DFT results

According to DFT-HSE06, SnZrO4 (space group Cmmm) (pressurized to 4 GPa) has a theoretical smallest direct gap of 4.086 eV.
According to DFT-HSE06, B2 YIr (space group Pm-3m) (remark: doubtful) has a theoretical smallest direct gap of 1.417 eV.
When unstrained MgO (Fm-3m) is measured, the band gap is 7.8 eV (direct). At the WC level, MgO (space group Fm-3m) (+3% shear, axes [001] and [110]) shows a theoretical smallest direct gap of 4.593 eV.
According to SCAN0, SnHgCuNaSe4 (space group I-4) ((110) biaxial strain, ε = +1.2%) has a theoretical smallest direct gap of 1.425 eV.